## AuInGa$_{2}$O$_{6}$ (Cm)
r²SCAN results
maximum local moment m$_{max}$: 0.83 μ_B
saturation magnetic polarisation J$_{s}$: 0.00 T
FM stabilisation energy against the most favourable competing order: -25 meV per magnetic atom

## Ba2Mn2O5 (C2)
r²SCAN results
maximum local moment m$_{max}$: 3.11 μ_B
saturation magnetic polarisation J$_{s}$: 0.00 T
FM stabilisation energy against the most favourable competing order: -86 meV per magnetic atom

## LuYMnAl$_{3}$ (P6$_{3}$mc)
r²SCAN results
remark: the magnetic order is undecided
maximum local moment m$_{max}$: 3.69 μ_B
saturation magnetic polarisation J$_{s}$: 0.35 T
abs(P(E$_{F}$)): 12 %
FM stabilisation energy against the most favourable competing order: 1 meV per magnetic atom

## PtHfIrO$_{6}$ (Pca2$_{1}$)
r²SCAN results
maximum local moment m$_{max}$: 0.23 μ_B
saturation magnetic polarisation J$_{s}$: 0.00 T
FM stabilisation energy against the most favourable competing order: -18 meV per magnetic atom

## CoRhBi (I-4m2)
vdW-DF-cx results
maximum local moment m$_{max}$: 1.58 μ_B
saturation magnetic polarisation J$_{s}$: 0.00 T
abs(P(E$_{F}$)): 0.00 %
FM stabilisation energy against the most favourable competing order: -27 meV per magnetic atom

## LaYb$_{2}$N$_{3}$ (P6$_{3}$/mmc)
r²SCAN results
maximum local moment m$_{max}$: 0.83 μ_B
saturation magnetic polarisation J$_{s}$: 0.00 T
abs(P(E$_{F}$)): 0.00 %
FM stabilisation energy against the most favourable competing order: -8 meV per magnetic atom

## Ruddlesden–Popper Sr$_{2}$FeO$_{3}$F
r2SCAN+U results
maximum local moment m$_{max}$: 3.78 μ_B
saturation magnetic polarisation J$_{s}$: 0.00 T
FM stabilisation energy against the most favourable competing order: -214 meV per magnetic atom

## Ca$_{2}$MnAl$_{3}$ (C2)
r²SCAN results
maximum local moment m$_{max}$: 4.01 μ_B
saturation magnetic polarisation J$_{s}$: 0.00 T
abs(P(E$_{F}$)): 0.00 %
FM stabilisation energy against the most favourable competing order: -133 meV per magnetic atom